First-principles data

r2SCAN meta-GGA run on Ti-doped polar orthorhombic HfO2 (Pca2₁) with Ti on 6.25% of cation sites, (111) film at -1% biaxial strain, one quasi-random Hf30Ti2O64 cell, single domain, axis 1 the long one and 3 along the polarization as counted from fluorite (remark: not checked against measurements) finished: 33 component of the piezoelectric stress tensor e = -1.49 C m⁻², 31 component of the piezoelectric stress tensor e = -2.04 C m⁻², 32 component of the piezoelectric stress tensor e = -1.70 C m⁻², 15 component of the piezoelectric stress tensor e = -0.36 C m⁻², 24 component of the piezoelectric stress tensor e = 0.68 C m⁻²
transition-state theory on HSE06-D3(BJ)//r2SCAN+rVV10 run on non-crystalline HfO2 with 6.7 surface OH groups per square nanometer, reaction O-H* + HfCpCl3 → O-HfCl3* + CpH (HfCpCl3 = trichloro(cyclopentadienyl)hafnium), 1.19 nm² cell, gas at 10 Pa (remark: r2SCAN+rVV10 missed its lab check on sticking probabilities; one patch of a glass that a learned potential made) finished: kB T² d ln k/dT for the reaction from the adsorbed state at 250 °C = 1.09 eV, log10[k(250 °C)/s⁻¹] for the adsorbed precursor state reacting = 2.9, log10 of the reverse rate constant in s⁻¹ at 250 °C = 8.6, log10 of the reactive uptake coefficient at 250 °C = 0.0
r2SCAN+rVV10 run on clean Cu(111) surface, inhibitor layer of methanesulfonic acid (bound by MeSO3H → CH3SO3* + ½ H2), 1.48 nm² cell (remark: this method missed its lab check on layers' densities and losses) finished: saturation coverage, until sites run out or further molecules gain over 0.8 eV less than the first = 5.4 molecules per nm²
r2SCAN-D4//PBE0-D3(BJ) run on gas-phase reaction CH3NC(CH3)NCH2 → CH3NCCH2 + CH2NH (remark: not checked against measurements) finished: 298 K enthalpy of reaction = 126.8 kJ/mol
ωB97M-V/SMD//B3LYP-D4 with no outer waters run on aqueous [NbOF5]²⁻, octahedral, singlet finished: E(HOMO) = -10.893 eV, lowest unoccupied MO energy (orbital may be spatially diffuse) = 1.000 eV, solvation free energy (continuum model) = -839.0 kJ/mol, dipole moment about the center of mass = 0.58 D
rev-vdW-DF2 run on reaction Ru(cymene)(chd)* + O* → Ru(cyclo[C(CH(CH2)(CH3))CHCHC(CH3)CHCH])(chd)* + OH* on Ru(10-15), chd: 1,3-cyclohexadiene, cymene: p-cymene (remark: this method missed its lab check; close to its periodic image, so may depend on the cell's size; the barrier may be far too high, as the path may not begin at the reactant's lowest pose) finished: activation energy relative to the separately adsorbed reactants = 2.03 eV
transition-state theory on optB88-vdW//r2SCAN+rVV10 run on non-crystalline Al2O3 with 7.2 surface OH groups per square nanometer, reaction HfI4 → HfI3* + I*, 1.11 nm² cell, gas at 10 Pa (remark: r2SCAN+rVV10 missed its lab check on sticking probabilities; includes a surface proton's move; one patch of a glass that a learned potential made; other bonds change too; the product can fall back, so it assumes a further step that takes 1 s; the slab has a lower form) finished: log10 of the net rate per site in s⁻¹ at 150 °C, for this reaction in the absence of competing ones = -1.8, log10 of the net rate per site in s⁻¹ at 250 °C, for this reaction in the absence of competing ones = -1.5, log10 of the net rate per site in s⁻¹ at 350 °C, for this reaction in the absence of competing ones = -1.2, log10 of the net rate per site in s⁻¹ at 450 °C, for this reaction in the absence of competing ones = -1.7
HSE06-D3(BJ)//r2SCAN+rVV10 run on α-cristobalite SiO2(101) with 4.9 single silanols per nm², aniline adsorbed, 1.63 nm² cell (remark: not checked against measurements) finished: adsorption energy for molecular (undissociated) adsorption, negative if favorable = -0.91 eV
CCSD(T)//ωB97X-D3(BJ) run on gaseous SnH2(NH2)2, name: diamidodihydridotin (remark: not checked against measurements; the ion is at best metastable) finished: EA_ad = -0.25 eV, vertical photodetachment energy of the anion = 1.01 eV
scalar-relativistic PBE0 run on isolated neutral Mo–I diatomic system, lowest electronic state found, relative to the separate atoms (remark: not checked against measurements) finished: pair potential V(r) at r = 2.4 Å = -2.482 eV
detailed balance with unit sticking on rev-vdW-DF2 run on cyclo[CH(SiCl3)CHCHCHCH] adsorbed on Si-terminated TaSi2(10-12) (remark: this method missed its lab check on binding energies) finished: log10(k_des/s⁻¹) at 200 °C = 6.0, log10(k_des/s⁻¹) at 300 °C = 8.3, log10(k_des/s⁻¹) at 400 °C = 9.9
HSE06 hybrid DFT run on sinoite (N2OSi2), O-site vacancy, charge -1, spin 1/2, about C1 symmetry, nucleus: N with 3 Si at 1.72 to 1.79 Å, 1.79 Å from the atom with the most spin finished: smallest-magnitude principal value of the ¹⁴N hyperfine tensor = 17.1 MHz, ¹⁴N A-tensor eigenvalue of intermediate magnitude = 17.3 MHz, A(¹⁴N) principal value (largest in magnitude) = 19.1 MHz, core polarisation term of the ¹⁴N isotropic HFCC = 0.04 MHz
optB88-vdW on rev-vdW-DF2 geometries run on bare Co(0001) surface, ordered monolayer of the phosphonic acid C8H19O3P (R-PO(OH)2 → RPO3H* + ½ H2, R = octyl), 3.17 molecules per nm², 1 per cell (remark: not checked against measurements; noisy by about 0.05 eV) finished: substrate work function before coating = 5.24 eV
r2SCAN meta-GGA run on 4H-SiC (P63mc), O on C's site next to Ti on Si's site, 4H polytype, charge 0, Cs symmetry, atom: the defect's O, with 2 Si and 1 Ti as neighbours (remark: the ground state's spin is unsure) finished: largest principal self-force constant with all other atoms frozen = 32.2 eV/Å², self-force constant along the middle principal axis with the rest of the lattice frozen = 18.0 eV/Å², minimum principal value of the onsite force-constant tensor Φii (all other atoms clamped) = 5.98 eV/Å²
PBEsol ΔSCF on r2SCAN+rVV10 geometries run on bare Mo(110), C atom (bonded to 3 C and Ru; C-C 1.41 to 1.50 Å, C-Ru 2.20 Å; one of 2 alike) of intact adsorbed (2,4-dimethylpentadienyl)(ethylcyclopentadienyl)ruthenium, coverage 0.89 per nm² (remark: not checked against measurements; partly dissociated, with a bond stretched by over 18%) finished: core-level C 1s binding-energy shift (relative to C bonded to 3 C and Ru in gaseous Ru(EtCp)(dmpd), 1.43, 1.43, 1.51 and 2.15 Å from its heavy neighbours, after adding the adsorbate-free surface's work function) = -0.63 eV
HSE06 on r2SCAN geometries run on amorphous In-Zn oxide (In:Zn = 2:1), In atom (bonded to 6 O at 2.09 to 2.41 Å), defect-free, quenched sample 2 (remark: such values missed their lab check, which had only other elements; a learned potential made the glass) finished: ¹¹⁵In quadrupole coupling C_Q (eQV_zz/h) = -323 MHz